Simulation summary

Task: estimate the PBEsol result for V on Al's site at the 1/2⟨110⟩ 60° dislocation in Al (Fm-3m) (Burgers vector 1/2⟨110⟩, line along ⟨110⟩, glide plane (111), one defect per 8.5 Å of line).
Answer: nearest-neighbor distance of V in the bulk 2.76 Å and q_Löwdin(V), bulk 0.46 e